Q: What does HSEsol give for a neutral vacancy on the niobium sublattice (10-fold site) in a sheet of Nb3Se2 (45-atom host supercell)?
A: The electronic density of states near the Fermi level (within about 0.4 eV) is 0.319 states/eV per atom.

Task: estimate the DFT (PBEsol) result for YB4 (#127).
Answer: electronic density of states near the Fermi level (within about 0.4 eV) 0.112 states/eV per atom

Task: estimate the DFT (PBEsol) result for a neutral Zn interstitial in Ca5MgZn2 (Fmmm) (32-atom cell).
Answer: electronic density of states near the Fermi level (within about 0.4 eV) 0.940 states/eV per atom

Task: estimate the HSE06 hybrid DFT result for V3Ga2N (#213).
Answer: electronic density of states near the Fermi level (within about 0.4 eV) 0.386 states/eV per atom

Task: estimate the DFT (PBEsol) result for yttrium incorporated on the strontium sublattice in SrPd4Si (#51) (site fraction 1/4).
Answer: electronic density of states near the Fermi level (within about 0.4 eV) 0.335 states/eV per atom

Task: estimate the DFT (PBEsol) result for Ni2Ge (#189).
Answer: electronic density of states near the Fermi level (within about 0.4 eV) 0.501 states/eV per atom

Task: estimate the DFT (PBEsol) result for a neutral W-on-Ta antisite (site 2 of 2) in Ta2W3MoN6 (Cm) (36-atom cell).
Answer: electronic density of states near the Fermi level (within about 0.4 eV) 0.465 states/eV per atom

Q: What does DFT (PBEsol) give for a neutral vacancy on the carbon sublattice in ZrNb3CN3 (#156) (32-atom host supercell)?
A: The electronic density of states near the Fermi level (within about 0.4 eV) is 0.376 states/eV per atom.

Q: What does optB88-vdW give for Ni6PtGe4 (#156)?
A: The electronic density of states near the Fermi level (within about 0.4 eV) is 0.586 states/eV per atom.

Q: What does r2SCAN meta-GGA give for Hf2Ir2CoNiAlGa (#24)?
A: The electronic density of states near the Fermi level (within about 0.4 eV) is 0.412 states/eV per atom, the spin polarization ratio near the Fermi energy is 26.87 % and the highest spin moment of any atom is 1.407 Bohr magnetons.

Q: What does vdW-DF3-opt2 give for a neutral vacancy on the yttrium sublattice in YSc2N (#166) (36-atom host supercell)?
A: The electronic density of states near the Fermi level (within about 0.4 eV) is 0.988 states/eV per atom.

Task: estimate the EV93 result for Mn substituting for Ni (site 3 of 3) in IrCo8Ni3 (P3m1) (16.7% Mn).
Answer: electronic density of states near the Fermi level (within about 0.4 eV) 1.045 states/eV per atom, spin polarization ratio near the Fermi energy -52.37 %, total spin magnetic moment of the cell 34.83 Bohr magnetons and highest spin moment of any atom 2.945 Bohr magnetons